DFT results

CuMn4O8(100) (space group No. 12), 11.3 Å thick layer / r2SCAN / vacuum work function: 4.27 eV
Sn2Ga3PtCa3 (space group No. 157), Zn atom occupying a Sn lattice site (Zn_{Sn}), sublattice concentration 1/6 / HSE06 / substitution energy E_sub: 0.67 eV
aluminum thiophosphate (space group No. 12), neutral vacancy on the S sublattice (V_{S}) (1-fold site), supercell of 48 atoms / r²SCAN+D3(BJ) (remark: doubtful: a label or description may not fit the structure that was computed) / mean radial shift ⟨Δr⟩ of the defect's first neighbours (negative if inward): -0.210 Å
V3Ba2O9 (space group No. 4) / r²SCAN+rVV10 / maximum site-projected spin moment: 0.768 Bohr magnetons
ordered Ga0.75Al0.25N (space group No. 25), neutral Ga antisite on the Al site (Ga_{Al}), 32-atom cell, chemical potentials of the pure elements / r2SCAN / defect formation energy: 1.93 eV
VTi2Hf2N5 (space group No. 166) / MACE-MPA-0 (machine-learned potential) / G_VRH: 135.8 GPa / Young's modulus (Voigt–Reuss–Hill average): 347.3 GPa / elastic constant C11: 431.1 GPa / elastic constant C12: 159.0 GPa / elastic constant C13: 186.9 GPa / elastic constant C33: 421.3 GPa
Zr2Sc6O (space group No. 12) / HSE06 / calculated band-gap energy: 0.00 eV
ordered Zr0.25Ti0.75Zn2 (space group No. 156) / r2SCAN / D(E) averaged from about 0.4 eV below to about 0.4 eV above EF: 0.438 states/eV per atom / spin polarisation near the Fermi level: -7.15 % / maximum site-projected spin moment: 1.436 Bohr magnetons
mitrofanovite Pt3Te4 (space group No. 166), vanadium atom occupying a Pt lattice site (next to 3 Pt and 3 Te), sublattice concentration 1/12 / HSE06 / substitution energy E_sub: 0.64 eV
B3P2As (space group P3m1), (11-20) surface, 6.5 Å film / SCAN+rVV10 (remark: doubtful: it includes the strain energy of another functional's geometry) / surface energy: 2.03 J/m2
Sr2LuBiO6 (space group P21/c), Hf substituting for Lu, 1 in 4 / r²SCAN+D3(BJ) / substitution energy E_sub: -0.38 eV
YNbN2 (space group Pnma), (100) surface, 11.2 Å film / PBEsol / surface energy: 2.84 J/m2
gallium selenide, S atom occupying a Se lattice site (S_{Se}) in a sheet, sublattice concentration 1/18 / r2SCAN / electron affinity: 3.59 eV
AuY (space group No. 63) / r2SCAN / calculated band-gap energy: 0.00 eV
MgZnSSe (space group P63mc), (10-10) surface, 6.9 Å film / PBEsol / VBM depth below vacuum: 6.05 eV
TiHf4CN4 (space group No. 87), neutral vacancy on the N sublattice (V_{N}), supercell of 30 atoms / r2SCAN / D(E) averaged from about 0.4 eV below to about 0.4 eV above EF: 0.330 states/eV per atom
Pt8Ti (space group No. 139), Au atom occupying a Pt lattice site (Au_{Pt}) (next to 11 Pt and 1 Ti), 12.5% Au substitution / r²SCAN-L / D(E) averaged from about 0.4 eV below to about 0.4 eV above EF: 0.806 states/eV per atom
NbPt2 (space group Immm), Cd substituting for Nb, 1 in 9 / r2SCAN / D(E) averaged from about 0.4 eV below to about 0.4 eV above EF: 0.580 states/eV per atom
Ga2Cd4AuAgO8 (space group No. 5) / SevenNet-0 (machine-learned potential) (remark: doubtful: the cell and its end members may not have kept one structure) / energy of mixing ΔE_mix (reference states: AgCd2GaO4 and AuCd2GaO4, both in space group Aem2): -5.023 meV/atom
hcp aluminum (space group No. 194), substitutional Ga (Ga_{Al}), sublattice concentration 1/48 / PET-MAD-S 1.6 (machine-learned potential) / substitution energy E_sub: 0.20 eV
ordered NbCoSi0.25Ge0.75 (space group No. 215) / PBEsol / calculated band-gap energy: 1.01 eV
copper(II) tantalate (space group No. 2) / PBEsol (remark: not the ground state) / formation energy: -2.30 eV per atom
ordered Ga0.625Al0.375Se0.875S0.125 (space group No. 156) / DD-r²SCANH / calculated max. energy gap near EF: 2.039 eV / calculated energy gap between occupied and unoccupied states: 2.039 eV
InRh3Mg2 (space group No. 123) / MS1 / D(E) averaged from about 0.2 eV below to about 0.2 eV above EF: 0.384 states/eV per atom
dihafnium silicide (space group No. 189) / PBEsol / elastic constant C33: 207.8 GPa / elastic constant C44: 103.8 GPa / Voigt-Reuss-Hill Poisson ratio ν_VRH: 0.252 / isotropic aggregate VP: 4.786 km/s / transverse acoustic velocity vT in polycrystalline form: 2.758 km/s / Debye temperature (elastic): 344.8 K
InAg2ScO4(11-20) (space group No. 164), 8.1 Å thick layer / SevenNet-0 (machine-learned potential) / surface energy: 0.85 J/m2
Zn2BaSi2(100) (space group No. 139), 4.4 Å thick layer / PBEsol / vacuum work function: 3.14 eV
PdGeBi(100) (space group No. 12), 17.5 Å thick layer / HSE06 / calculated band-gap energy: 0.00 eV
Bi4PdRh (space group No. 123) / LDA / D(E) averaged from about 0.4 eV below to about 0.4 eV above EF: 0.529 states/eV per atom
Ni2RhFe (space group No. 123), Cu atom occupying a Fe lattice site (Cu_{Fe}), 12.5% Cu substitution / r2SCAN / D(E) averaged from about 0.4 eV below to about 0.4 eV above EF: 0.719 states/eV per atom / spin polarisation near the Fermi level: -39.43 % / total spin magnetic moment of the cell: 40.7 Bohr magnetons / maximum site-projected spin moment: 3.275 Bohr magnetons
Ni2TiTaSr2As4 (space group No. 21) / r2SCAN / D(E) averaged from about 0.4 eV below to about 0.4 eV above EF: 0.576 states/eV per atom / G_VRH: 28.61 GPa / Young's modulus (Voigt–Reuss–Hill average): 76.08 GPa / energy of mixing ΔE_mix (reference states: SrTaNiAs2 and SrTiNiAs2, both in space group I-4m2): -4.232 meV/atom / Voigt-Reuss-Hill Poisson ratio ν_VRH: 0.329 / isotropic aggregate VP: 4.114 km/s
NbRhO4(010) (space group No. 13), 11.4 Å thick layer / r2SCAN / calculated Eg (direct): 1.175 eV